{"compound": "GaN", "system": "F–Cd complex (F(i)–Cd(Ga)), defect charge -1, near-Cs geometry, strictly C1", "method": "RPBE at r²SCAN's lattice", "average distance between the defect F atom and 2 neighboring Ga atoms [Å]": 2.034}